Relaxed structures from a DFT study of a Si dangling bond (backed by three C) near the interface of SiO2 on the polar faces of 4H-SiC

They can include metastable forms and reference structures, such as a clean host or a free molecule. Learned potentials proposed many of the starting structures, and made any amorphous part.

A reaction's end (C91H8O63Si120, charge +1, net moment 1 μB), relaxed in HSE06:
282
Lattice="11.0972 0 0 -0.4268 11.089 0 -0.8096 0.6209 25.9901" pbc="T T T"
C 4.06 4.636 0.513
C 3.168 7.627 0.636
C 7.965 1.049 0.744
C 4.936 1.635 0.659
C 0.971 5.302 0.734
C 6.155 6.865 0.714
C 8.273 9.034 0.712
C 10.852 0.117 0.78
C 1.888 2.384 0.775
C 10.015 3.054 0.804
C 7.033 3.893 0.791
C 9.186 6.07 0.817
C 0.183 8.292 0.817
C 5.306 9.82 0.793
C 2.319 10.563 0.773
Si 3.629 2.9 1.241
Si 2.753 5.854 1.177
Si 5.736 5.132 1.301
Si 4.876 8.088 1.339
Si 7.035 10.33 1.28
Si 1.46 0.664 1.391
Si 6.598 2.178 1.36
Si 0.608 3.581 1.396
Si 8.739 4.322 1.4
Si -0.224 6.587 1.445
Si 7.854 7.324 1.356
Si 1.896 8.821 1.352
Si 9.982 9.502 1.385
Si 4.035 11.046 1.37
Si 9.635 1.367 1.509
C 2.753 5.846 3.133
C 6.596 2.155 3.247
C 3.623 2.902 3.171
C 5.729 5.114 3.204
C 7.878 7.322 3.241
C 4.879 8.075 3.225
C 1.908 8.808 3.242
C 7.036 10.316 3.2
C 1.471 0.671 3.272
C 9.605 1.391 3.344
C 0.622 3.612 3.275
C 8.738 4.36 3.274
C -0.218 6.574 3.3
C 10.002 9.524 3.268
C 4.037 11.039 3.251
Si 5.312 3.39 3.846
Si 2.345 4.129 3.824
Si 4.45 6.344 3.825
Si 6.594 8.575 3.836
Si 6.174 0.432 3.863
Si 3.188 1.183 3.86
Si 0.214 1.899 3.926
Si 8.301 2.636 3.893
Si 10.448 4.847 3.896
Si 7.439 5.598 3.857
Si 1.5 7.074 3.854
Si 9.584 7.806 3.891
Si 3.609 9.31 3.867
Si 0.621 10.029 3.883
Si 8.728 10.753 3.902
C 5.317 3.384 5.749
C 2.348 4.13 5.74
C 4.457 6.347 5.734
C 6.594 8.569 5.739
C 6.174 0.42 5.758
C 3.189 1.178 5.766
C 0.205 1.902 5.802
C 8.301 2.635 5.776
C 10.447 4.853 5.777
C 7.444 5.599 5.752
C 1.498 7.076 5.754
C 9.589 7.81 5.776
C 3.611 9.308 5.765
C 0.626 10.033 5.78
C 8.728 10.757 5.784
Si 1.486 0.673 6.4
Si 9.583 1.399 6.382
Si 6.59 2.141 6.374
Si 3.618 2.898 6.386
Si 0.645 3.634 6.38
Si 8.731 4.364 6.37
Si 5.732 5.114 6.36
Si 2.767 5.848 6.381
Si -0.211 6.581 6.369
Si 7.868 7.331 6.359
Si 4.889 8.071 6.367
Si 1.912 8.802 6.386
Si 10.014 9.535 6.396
Si 7.019 10.281 6.392
Si 4.042 11.031 6.386
C 7.867 7.337 8.239
C 1.484 0.677 8.294
C 9.582 1.396 8.258
C 6.587 2.131 8.26
C 3.62 2.894 8.293
C 0.652 3.636 8.265
C 8.737 4.362 8.253
C 5.73 5.116 8.251
C 2.765 5.849 8.289
C -0.206 6.586 8.253
C 4.892 8.07 8.268
C 1.912 8.803 8.283
C 10.016 9.54 8.284
C 7.02 10.285 8.287
C 4.041 11.028 8.287
Si 10.047 3.109 8.844
Si 6.999 3.86 8.83
Si 9.167 6.119 8.82
Si 7.88 0.923 8.91
Si 4.89 1.658 8.935
Si 1.916 2.406 8.921
Si 4.037 4.616 8.92
Si 1.06 5.353 8.91
Si 6.17 6.836 8.882
Si 3.195 7.574 8.908
Si 0.201 8.307 8.894
Si 8.301 9.051 8.897
Si 5.315 9.791 8.914
Si 2.338 10.532 8.906
Si -0.659 11.272 8.902
C 10.063 3.096 10.707
C 6.994 3.848 10.683
C 9.167 6.123 10.674
C 7.885 0.927 10.823
C 1.916 2.415 10.83
C 1.062 5.352 10.842
C 6.171 6.833 10.783
C 3.2 7.585 10.829
C 0.196 8.3 10.792
C 8.299 9.048 10.795
C 5.317 9.791 10.821
C 2.334 10.535 10.798
C -0.663 11.278 10.796
C 4.888 1.657 10.867
C 4.038 4.624 10.852
Si 8.743 4.353 11.088
Si 1.476 0.681 11.398
Si 9.593 1.428 11.447
Si 6.614 2.166 11.447
Si 5.791 5.092 11.377
Si 2.767 5.878 11.436
Si -0.258 6.569 11.382
Si 7.887 7.304 11.379
Si 1.896 8.816 11.393
Si 10.013 9.55 11.387
Si 7.027 10.286 11.432
Si 3.607 2.898 11.498
Si 0.61 3.618 11.453
Si 4.916 8.071 11.451
Si 4.03 11.004 11.47
C 8.764 4.33 12.814
C 1.482 0.682 13.256
C 5.87 5.054 13.255
C -0.313 6.524 13.31
C 7.899 7.265 13.278
C 1.883 8.822 13.28
C 10.017 9.559 13.26
C 7.027 10.283 13.322
C 9.589 1.45 13.427
C 6.631 2.174 13.382
C 0.575 3.618 13.406
C 2.867 5.803 13.412
C 4.932 8.057 13.395
C 4.028 10.973 13.392
C 3.599 2.899 13.462
Si 7.673 5.426 13.791
Si 8.365 2.872 13.871
Si 10.203 4.765 13.86
Si 4.703 6.295 13.911
Si 1.285 7.195 13.881
Si 9.568 7.831 13.852
Si 0.605 10.072 13.879
Si 8.73 10.778 13.931
Si 6.177 0.428 13.964
Si 3.169 1.128 13.962
Si 0.226 1.864 13.993
Si 5.364 3.402 13.97
Si 6.676 8.539 13.956
Si 3.573 9.225 14.031
Si 2.256 4.113 14.057
H 2.664 6.351 14.407
C 8.733 4.393 15.137
O 4.87 6.186 15.535
O 9.535 7.949 15.478
O 0.666 10.213 15.519
O 6.055 0.444 15.574
O 2.951 1.014 15.588
O 0.434 1.656 15.648
O 5.496 3.642 15.595
O 1.982 4.452 15.65
O 6.992 8.566 15.582
O 3.323 8.97 15.638
O 8.737 10.512 15.559
Si 8.481 9.009 16.137
Si 1.527 0.538 16.224
H 8.714 4.433 16.222
Si 5.2 4.932 16.529
O 2.36 6.775 16.882
Si 6.198 0.735 17.145
H 10.385 1.779 17.098
Si 2.369 5.162 17.069
Si 3.03 8.252 17.082
O 7.436 1.749 17.329
O 3.863 4.659 17.386
O 4.866 1.46 17.727
O 6.276 5.27 17.668
O 8.731 8.94 17.7
O 4.471 8.149 17.792
O 6.011 10.374 17.835
O 1.214 11.476 17.818
O 10.001 1.539 17.948
O 2.028 9.07 18.045
O 1.498 4.652 18.322
Si 8.59 2.147 18.392
O 8.696 3.77 18.507
Si 5.527 9.043 18.627
O 8.916 6.472 18.709
Si 8.353 7.976 18.941
Si 1.443 10.296 18.939
O 6.739 8.052 19.015
Si 4.521 2.213 19.125
O 2.966 2.635 19.216
Si 5.867 5.025 19.264
O 5.458 3.475 19.395
Si 8.679 5.063 19.489
Si 1.875 3.739 19.635
O 0.029 9.998 19.641
H 4.818 5.927 19.729
O 8.158 1.45 19.783
O 4.824 9.543 19.974
O 7.208 5.207 20.147
O 0.521 3.03 20.157
O 2.479 10.627 20.156
O 4.904 1.155 20.268
O 9.002 8.589 20.269
O 9.777 4.85 20.642
Si 4.029 10.752 20.666
Si 10.062 9.674 20.817
O 2.439 4.664 20.863
Si 8.666 1.16 21.284
Si -0.514 3.598 21.282
O 9.232 10.968 21.311
O 9.548 2.452 21.721
O 1.057 6.693 21.762
O -0.251 8.999 22.06
O 7.34 0.941 22.205
Si 1.66 5.243 22.173
O 4.516 10.678 22.207
O 0.422 4.208 22.473
Si 0.197 7.629 22.764
Si 5.617 11.524 23.063
O 9.978 6.784 23.223
O 2.539 5.489 23.507
O 5.214 1.561 23.839
O 1.15 7.925 24.043
O 8.834 4.463 24.129
O 4.129 3.701 24.244
O 9.755 2.034 24.337
O 5.076 5.998 24.326
O 3.936 8.19 24.287
O 6.678 8.248 24.305
O 6.163 10.649 24.292
O 2.623 1.59 24.387
O 2.382 10.123 24.352
O 8.71 10.382 24.359
O -0.001 11.251 24.354
Si 9.594 5.877 24.494
Si 3.683 5.175 24.615
Si 4.08 2.205 24.762
Si 5.317 7.519 24.836
Si 2.44 8.568 24.775
Si 7.313 9.677 24.846
Si 1.498 11.328 24.92
Si 9.632 11.632 24.906
Si 8.797 3.123 25.069
O -0.095 5.669 25.314
O 7.446 2.146 25.359
O 8.559 6.766 25.376
H 0.996 3.013 25.671
H 6.255 4.503 25.687
H -0.645 8.867 25.713
H 4.467 10.452 25.691
